Calculations on AlGa6P2As5 [R3m] (uniaxial strain ε = +2% along [0001]) with SevenNet-0 (machine-learned potential) yield an energy difference ΔE with respect to the unstrained lattice of 2.530 meV per atom and a uniaxial normal stress (compression negative) of 1.794 GPa.
With DFT (PBE), we obtain for AlIn5N6 [P3m1] a D_calc of 6.251 g/cm^3, an average distance from each atom to its closest neighbor of 2.109 angstrom, a cell length a of 3.493 angstrom, a lattice constant c of 17.22 angstrom and an average N-site bond length (4 nearest neighbors) of 2.145 angstrom.
Calculations on Sr2SiN2Cl2 [C2/m] with r2SCAN+rVV10 yield a hole effective mass (harmonic mean over directions) of 1.990 m0, a Hill shear modulus of 16.95 GPa, a polycrystalline Young's modulus (Hill) of 45.09 GPa, a ν_H of 0.330 and a longitudinal sound velocity v_l (polycrystalline) of 4.567 km s⁻¹.
With PW91, we obtain for anhydrous calcium sulfate [Pmn21] (remark: doubtful: it includes the strain energy of another functional's geometry) a formation energy of -2.26 eV/atom. Experimentally, CaSO4 (Cmcm) has a formation enthalpy of -1434.5 kJ/mol (298 K, anhydrous).
With rev-vdW-DF2, we obtain for NbTi2Zr2N5 [C2/m] (biaxial ε_∥ = -3%, (001) plane) a volume per atom of 10.4 Å³/atom.
With DFT (PBEsol), we obtain for Bi3La [Pm-3m] a volume per atom of 30.1 Å³/atom.
Calculations on BiScO3 [Cm] with DFT (PBE) yield a formation energy of -2.29 eV/atom.
Calculations on Pb3Si [P-4m2] (with the lattice vectors of Sn3Si) with DFT (PBEsol) yield a near-Fermi-level density of states (DOS, window half-width ≈ 0.2 eV) of 0.186 states/eV per atom.
With PET-OMat-S (machine-learned potential), we obtain for InCoRuTa [P4mm] a volume per atom of 15.7 Å³/atom.
With DFT-LDA, we obtain for SnNiI6 [R3] a volume per atom of 32.4 Å³/atom.
With PET-MAD-S 1.6 (machine-learned potential), we obtain for Ru2Hf3 [P63/m] (remark: without LO-TO splitting) a highest optical phonon frequency at Γ of 353 cm^-1.
Calculations on SnCdH3F3 [Pmmm] with SevenNet-l3i5 (machine-learned potential) yield a volume per atom of 18.7 Å³/atom.
With vdW-DF-C09, we obtain for NbVNi6 [C2/m] (-1% uniaxial strain along [001]) a near-Fermi-level density of states (DOS, window half-width ≈ 0.2 eV) of 0.535 states/eV per atom, an energy difference ΔE with respect to the unstrained lattice of 0.582 meV per atom and a uniaxial normal stress (compression negative) of -1.554 GPa.
Calculations on Zr3Ti2N5 [C2/m] with DFT (PBE) yield a near-Fermi-level density of states (DOS, window half-width ≈ 0.2 eV) of 0.411 states/eV per atom.
Calculations on HfSiC2 [R3m] with DFT (PBE) yield a D_calc of 7.211 g/cm^3, an average distance from each atom to its closest neighbor of 1.976 angstrom, a cell length a of 3.310 angstrom, a lattice constant c of 16.79 angstrom and an average Hf-site bond length (4 nearest neighbors) of 2.137 angstrom.
With DFT-LDA, we obtain for SnPbTl2Br6 [P4/m] (under 4 GPa pressure) a theoretical minimum direct band gap of 0.379 eV.